r²SCAN+rVV10 predicts that Hf3Zn3N (Fd-3m) has a shear elastic modulus of 98 GPa and an E of 243 GPa. r2SCAN gives the (010) surface of TiCoB3 (Cmcm) (no spin) a surface energy per unit area of 2.85 J/m². r²SCAN+rVV10 predicts that Ba4Sr12LaSbS16 (P-1) has a shear elastic modulus of 32 GPa and an E of 80 GPa. r2SCAN gives the (30-1) SmEr3S6 surface (P21/m) a surface energy per unit area of 0.63 J/m². r2SCAN gives Rh3PdBe3 (I4mm) a bulk elastic modulus of 217 GPa. r2SCAN gives RuIr2Zn9 (P63/mmc) an E_f of -0.20 eV/atom. r2SCAN predicts that Ag2BiO4 (P43) has an E_f of -0.56 eV/atom. r2SCAN gives NaLa3CdO6 (R-3c) a ρ of 6.55 g/cm^3, a signed distance to the hull of all other phases (positive above) of 41 meV/atom and a cohesive energy (E_coh) of 5.73 eV/atom. r2SCAN gives a neutral missing Pd atom (V_{Pd}) in ZrPd3 (P63/mmc) (μ_Pd at the Pd-rich limit) a defect formation energy of 2.14 eV. r2SCAN gives Ca2Ru2Al2B (C2/m) a net magnetization of 0.00 Bohr magnetons per atom. r2SCAN gives CoNiSi (Pnma) an E_f of -0.41 eV/atom. r²SCAN+rVV10 predicts that SnIr2TeSe2 (P21) has a net magnetization of 0.00 Bohr magnetons per atom.